First-principles data

SiPS [Pnna], (001) surface, against: water by r2SCAN+rVV10 → depth of the valence band maximum below the vacuum level in semilocal DFT 5.93 eV, semilocal electron affinity χ = E_vac − E_C 3.79 eV
CCl(CH3)(CN)2 by VASP (PBE-MBD) → lattice energy E_latt 59.9 kJ/mol, molar specific volume 85.4 cm³/mol
silicon containing 10^17.1 boron atoms per cm³ as grown in a 10^−4 bar hydrogen ambient at 900 °C by VASP (PBEsol with hybrid band edges) → log₁₀(p/cm⁻³) 17.08, acceptor ionisation energy 0.0274 eV, supersaturation in energy terms -0.688 eV
Ba5Ta2O10 [C2], compare: mixture by PBEsol → GGA-PBEsol atomic volume 16.02 Å³ per atom, PBEsol formation energy -2.979 eV/atom